compound, space group, method, remark, result
orthorhombic La2Pt2O3N, Fmmm, MACE-MPA-0 (machine-learned potential), doubtful: it relaxed to a cell whose proportions differ from the given one's by over 8%, polycrystalline shear modulus in the Voigt-Reuss-Hill approximation 36.09 GPa; Young's modulus E in the Hill approximation 96.87 GPa; Hill-averaged Poisson ratio 0.342; longitudinal sound speed in the polycrystalline material 3.822 km/s; transverse acoustic velocity v_T in polycrystalline form 1.873 km/s; Θ_D (elastic) 255.5 K
trigonal In5AlAs2Sb4, P3m1, MACE-MPA-0 (machine-learned potential), -, polycrystalline shear modulus in the Voigt-Reuss-Hill approximation 18.45 GPa; Young's modulus E in the Hill approximation 48.47 GPa; single-crystal elastic constant C11 73.47 GPa; single-crystal elastic constant C12 30.81 GPa; single-crystal elastic constant C13 24.93 GPa; single-crystal elastic constant C33 81.96 GPa
SrPd2Au4, I4/mmm, PET-MAD-S 1.6 (machine-learned potential), -, polycrystalline shear modulus in the Voigt-Reuss-Hill approximation 26.16 GPa; Young's modulus E in the Hill approximation 72.33 GPa; single-crystal elastic constant C11 129.0 GPa; single-crystal elastic constant C12 99.75 GPa; single-crystal elastic constant C13 71.89 GPa; single-crystal elastic constant C33 178.5 GPa
trigonal Ti5NbN6, P-3m1, SevenNet-l3i5 (machine-learned potential), -, polycrystalline shear modulus in the Voigt-Reuss-Hill approximation 127.9 GPa; Young's modulus E in the Hill approximation 333.5 GPa; single-crystal elastic constant C11 444.6 GPa; single-crystal elastic constant C12 193.6 GPa; single-crystal elastic constant C13 211.1 GPa; single-crystal elastic constant C33 426.6 GPa
monoclinic Ca2Nb2O7 (calcium pyroniobate), C2/m, DFT-PBEsol, -, polycrystalline shear modulus in the Voigt-Reuss-Hill approximation 29.80 GPa; Young's modulus E in the Hill approximation 80.64 GPa; Hill-averaged Poisson ratio 0.353; longitudinal sound speed in the polycrystalline material 6.031 km/s; transverse acoustic velocity v_T in polycrystalline form 2.873 km/s; Θ_D (elastic) 383.4 K
Au4Se4Br3Cl, P1, PET-OMAD-S+D3(BJ) (machine-learned potential), -, polycrystalline shear modulus in the Voigt-Reuss-Hill approximation 11.57 GPa; Young's modulus E in the Hill approximation 30.62 GPa; highest zone-center phonon frequency of the computed cell 311.6 cm^-1; mixing enthalpy with respect to P-1 AuSeCl and P-1 AuSeBr 0.919 meV per atom; Hill-averaged Poisson ratio 0.323; longitudinal sound speed in the polycrystalline material 2.392 km/s
orthorhombic MoPtNi2, Pmm2, MACE-MPA-0 (machine-learned potential), -, polycrystalline shear modulus in the Voigt-Reuss-Hill approximation 79.63 GPa; Young's modulus E in the Hill approximation 214.6 GPa; Hill-averaged Poisson ratio 0.348; longitudinal sound speed in the polycrystalline material 5.158 km/s; transverse acoustic velocity v_T in polycrystalline form 2.492 km/s; Θ_D (elastic) 352.7 K
Ca4BiTe2Br, I4/mmm, GAM, -, polycrystalline shear modulus in the Voigt-Reuss-Hill approximation 17.86 GPa; Young's modulus E in the Hill approximation 44.12 GPa; single-crystal elastic constant C11 63.30 GPa; single-crystal elastic constant C12 14.43 GPa; single-crystal elastic constant C13 14.08 GPa